formula	symmetry	functional	result
As1 Mg2 Ru2	P4/mbm, no. 127	r2SCAN	ε2 at 0.5 eV excluding the intraband (Drude) term 16; ε2 at 0.75 eV excluding the intraband (Drude) term 20; ε2 at 1 eV excluding the intraband (Drude) term 14; ε2 at 1.25 eV excluding the intraband (Drude) term 13; ε2 at 1.5 eV excluding the intraband (Drude) term 16; ε2 at 2 eV excluding the intraband (Drude) term 19
Cu1 Pd2 Se2	Ibam, no. 72	r2SCAN	ρλ figure of merit along the worst transport axis 22.0 ×10⁻¹⁶ Ω m²
Bi1 Cd1 I1 O2	P21/m, no. 11	r²SCAN shifted to the HSE06 gap+SOC	RI (long-wavelength limit) 2.32; high-frequency dielectric constant ε∞ 5.40; refractive index n (λ = 589 nm) 2.46; Δn(λ → ∞) 0.119; Δn(589 nm) 0.139; reciprocal dispersive power 12
Cl9 Mg2 Pu1 Rb3	P-3m1, no. 164	r²SCAN+rVV10 shifted to the HSE06 gap	theoretical absorption onset energy minus bandgap 0.36 eV; E_onset (direct absorption, α = 10/μm) 7.46 eV; direct contribution to the absorption coefficient at 589 nm 1.6 per μm; η_max of an ideal 0.5 μm thick solar cell (direct transitions only) 21.1 %
Cu1 O4 Pt1 Zn1	Imma, no. 74	HSE06	maximum magnitude of the atomic-sphere moment μ(Cu) 0.74 μB; maximum magnitude of the atomic-sphere moment μ(O) 0.12 μB
RbCuRu2O8	R-3	r2SCAN	closest Ru–O contact distance 1.73 Å; closest Cu–O contact distance 2.02 Å; closest Rb–O contact distance 3.01 Å
Al2 Mo1	Cmcm, no. 63	r2SCAN	⟨V_Bader⟩(Mo) 25.7 Å³; ⟨V_Bader⟩(Al) 9.7 Å³
VRuRh4	Cmmm	r2SCAN	V 3d partial density of states at the Fermi level per eV per V atom 0.57; Ru 4d partial density of states at the Fermi level per eV per Ru atom 0.89; Rh 4d partial density of states at the Fermi level per eV per Rh atom 0.84